compound	system	theory	remark	result
freestanding (101)-oriented ZrO₂ thin film 8 cation layers thick, cut from the ferroelectric orthorhombic Pca2_1 phase	polar axis ∥ c, double-sided H₂O adsorption at 3 per 37 Å² per face	r²SCAN+rVV10	not checked against measurements; it may have no barrier to the lower form; only metastable	⟨d(M–H₂O)⟩ for H₂O bound to 1 cation on the P− face 2.35 angstrom; average Bader charge qB of H₂O attached to 1 cation on the negatively polarised face 0.00 e
substrate-free Hf₀.₅Zr₀.₅O₂ film 8 cation layers thick, cut parallel to the (001) plane of the monoclinic P21/c crystal	alternating Hf/Zr layers, coverage of 2 H₂O per 27 Å² surface cell on each side	r²SCAN+rVV10	not checked against measurements; sensitive to the arrangement of H	average bond length d of H₂O with 1 cation neighbor on the higher-vacuum-level side 2.37 angstrom; mean Bader charge on H₂O coordinated to 1 cation on the higher-vacuum-level side 0.01 e
8-cation-layer free-standing (100) slab of NaCl-type MgO (Fm-3m)	double-sided adsorption, 4 H₂O per side per (2×2) cell of 35 Å²	r²SCAN+rVV10	not checked against measurements	mean H₂O–cation bond distance for surface H₂O with 1 cation neighbour 2.20 angstrom; mean net Bader charge of H₂O attached to 1 cation at the surface -0.04 e
freestanding (101)-oriented HfO₂ thin film 4 cation layers thick, cut from the ferroelectric orthorhombic Pca2_1 phase	polarization along c, per 36 Å² cell: 3 H₂O on each side, 1 H⁺ removed from the positive side and added to the negative side	r²SCAN+rVV10	not checked against measurements	⟨d(M–H₂O)⟩ for H₂O bound to 1 cation on the P− face 2.34 angstrom; average Bader charge qB of H₂O attached to 1 cation on the negatively polarised face 0.00 e
isolated slab of 6 cation layers cut parallel to the (100) plane of β-Ga₂O₃ (space group C2/m)	hkl for a 12.2 × 3.0 × 5.8 Å cell, 2×1 in-plane cell, +2 H₂O per face per 35 Å²	r²SCAN+rVV10	not checked against measurements; sensitive to the arrangement of H	average bond length d of H₂O with 1 cation neighbor on the higher-vacuum-level side 2.11 angstrom; mean Bader charge on H₂O coordinated to 1 cation on the higher-vacuum-level side 0.04 e
a free-standing (110) film of 8 cation layers cut from cubic (fluorite, Fm-3m) CeO2	with 4 H2O taken up on each face per 42 Å² cell	r²SCAN+rVV10	not checked against measurements	mean H₂O–cation bond distance for surface H₂O with 1 cation neighbour 2.58 angstrom; mean net Bader charge of H₂O attached to 1 cation at the surface -0.02 e